{"compound": "BaO:Ca (rock salt, 4 Ca_Ba in 16 f.u.)", "system": "P1, one SQS, σ_ij = 0", "method": "DD-PBE0 on r2SCAN+rVV10 geometries", "remark": "not checked against measurements", "calculated E_g [eV]": 4.2}
{"compound": "vacancy-compensated Gd-doped Pca2₁ HfO2, Gd on 12.5% of cation sites and vacancies on 3.12% of O sites", "system": "(001) film, -2% biaxial strain, one Hf28Gd4O62 SQS, lowest-barrier unconstrained switching path found, 32 f.u.", "method": "HSE06 on r2SCAN+rVV10 geometries", "remark": "the saddle is unconfirmed; 4f levels left out", "calculated E_g (at the transition state) [eV]": 5.6}
{"compound": "tetragonal (P42/nmc) Hf0.5Zr0.5O2 with Sc on 3.12% of the cation sites and H on 1.56% of the anion sites", "system": "stress-free, one quasi-random Zr16Hf15ScO63H cell", "method": "HSE06 on r2SCAN+rVV10 geometries", "remark": "not checked against measurements", "calculated E_g (counting any defect levels) [eV]": 5.6}
{"compound": "Mg-Si co-doped wurtzite Al0.67Sc0.33N with 2.08% Mg and 2.08% Si on the cation sites", "system": "stress-free, Al30Sc16SiMgN48 SQS supercell, one configuration", "method": "HSE06 on r2SCAN+rVV10 geometries", "remark": "this method missed its lab check", "calculated E_g (counting any defect levels) [eV]": 4.6}
{"compound": "(110) 180° domain wall in orthorhombic Pca21 Hf0.75Zr0.25O2", "system": "a twin that exchanges a and b, by the operation (b,-a,-c), cations ordered with one Zr in each 12-atom cell", "method": "r2SCAN+rVV10", "remark": "not checked against measurements", "calculated E_g (of a single domain, on the supercell's k-mesh) [eV]": 4.7, "calculated E_g (with the walls, on the supercell's k-mesh) [eV]": 4.6, "VBM shift relative to a single domain [eV]": 0.06, "ΔE_c relative to a single domain [eV]": -0.07}
{"compound": "wurtzite ZnO with Na on 16.7% of the cation sites and B on 16.7% of the cation sites", "system": "stress-free, one quasi-random Zn32Na8B8O48 cell", "method": "HSE06", "remark": "this method missed its lab check", "calculated E_g (counting any defect levels) [eV]": 2.5}
{"compound": "α-PbO2-type TiO2 with 3 P for Ti and 1 Li for Ti in 16 formula units", "system": "lowest arrangement found, stress-free, space group P1", "method": "HSE06 on r2SCAN+rVV10 geometries", "remark": "not checked against measurements; the α-PbO2-type cell is partly reconstructed; the α-PbO2-type cell's phonons weren't tested", "calculated E_g [eV]": 4.3}
{"compound": "polar orthorhombic (Pca21) HfO2 with Al on 3.12% of the cation sites and H on 1.56% of the anion sites", "system": "stress-free, one quasi-random Hf31AlO63H cell, uniform polarization reversal through the tetragonal structure", "method": "HSE06 on r2SCAN+rVV10 geometries", "remark": "the tetragonal structure is distorted", "calculated E_g (at the transition state) [eV]": 6.2}
{"compound": "polar orthorhombic (Pca21) Hf0.5Zr0.5O2 with Sc on 12.5% of the cation sites and compensating vacancies on 3.12% of the O sites", "system": "clamped to the polar phase's (111) plane at +2% biaxial strain, in its own lowest orientation, one quasi-random Hf14Zr14Sc4O62 cell", "method": "HSE06 on r2SCAN+rVV10 geometries", "remark": "not checked against measurements; the best-oriented polar phase is strongly distorted", "calculated E_g (counting any defect levels) [eV]": 5.2}
{"compound": "vacancy-compensated Sc-doped Pca2₁ HfO2, Sc on 12.5% of cation sites and vacancies on 3.12% of O sites", "system": "in-plane cell vectors of the polar phase's (111) plane scaled by 0% biaxial strain, own orientation of lowest energy, one special quasi-random Hf28Sc4O62 cell", "method": "HSE06 on r2SCAN+rVV10 geometries", "remark": "not checked against measurements", "calculated E_g (counting any defect levels) [eV]": 5.4}
{"compound": "Lu-doped monoclinic HfO2 (P21/c) with Lu on 6.25% of cation sites and charge-compensating vacancies on 1.56% of O sites", "system": "in-plane cell vectors of the polar phase's (001) plane scaled by +2% biaxial strain, own orientation of lowest energy, one special quasi-random Hf30Lu2O63 cell", "method": "HSE06 on r2SCAN+rVV10 geometries", "remark": "not checked against measurements", "calculated E_g (counting any defect levels) [eV]": 5.1}
{"compound": "monoclinic P21/c HfO2 co-doped with La (6.25%) and P (6.25%) on the cation sublattice", "system": "stress-free, Hf28La2P2O64 SQS supercell, one configuration", "method": "r2SCAN", "remark": "not checked against measurements", "calculated E_g (counting any defect levels) [eV]": 4.3}